Calculated properties

amorphous SiO2 surface at a coverage of 4.1 OH per nm², C atom (in a molecule with no bond to the surface; bonded to H, O and C) of intact adsorbed benzaldehyde, coverage 0.69 per nm²
functional: r2SCAN on r2SCAN+rVV10 geometries
remark: one small patch, and a learned potential made the glass; the surface is metastable, as it has a lower form; at best metastable, as a reacted form is lower
ground-state partial charge on C from Bader analysis: 0.90 e
C Bader charge (core-hole state, incl. hole charge): -0.21 e
core-hole-induced increase in the adsorbate's Bader electron count (overestimates CT): 0.09